First-principles data

When Pd₂Cu₅ (C2/c) is calculated with SevenNet-l3i5 (machine-learned potential), the G_VRH is 39.77 GPa, the polycrystalline Young's modulus (Hill) is 110.0 GPa, the Poisson's ratio from the Hill-averaged bulk and shear moduli is 0.384, the aggregate compressional wave velocity VP is 4.647 km/s, the transverse sound velocity vt of the polycrystalline aggregate is 2.020 km/s and the θD^el is 289.5 K.
When Ca₂LuPd₇P₃ (I4̄m2) is calculated with MACE-MPA-0 (machine-learned potential), the G_VRH is 32.05 GPa, the polycrystalline Young's modulus (Hill) is 87.04 GPa, the single-crystal elastic constant C11 is 143.6 GPa, the single-crystal elastic constant C12 is 74.96 GPa, the single-crystal elastic constant C13 is 79.06 GPa and the single-crystal elastic constant C33 is 167.7 GPa.
When Si5C2Sn3 (Cm) is calculated with SevenNet-0 (machine-learned potential), the G_VRH is 16.17 GPa, the polycrystalline Young's modulus (Hill) is 44.94 GPa, the Poisson's ratio from the Hill-averaged bulk and shear moduli is 0.390, the aggregate compressional wave velocity VP is 4.579 km/s, the transverse sound velocity vt of the polycrystalline aggregate is 1.946 km/s and the θD^el is 240.3 K.
When Ag₂TiS₂Te (Cmc2₁) is calculated with MACE-MPA-0 (machine-learned potential), the G_VRH is 11.43 GPa, the polycrystalline Young's modulus (Hill) is 30.73 GPa, the Poisson's ratio from the Hill-averaged bulk and shear moduli is 0.345, the aggregate compressional wave velocity VP is 3.177 km/s, the transverse sound velocity vt of the polycrystalline aggregate is 1.546 km/s and the θD^el is 173.8 K.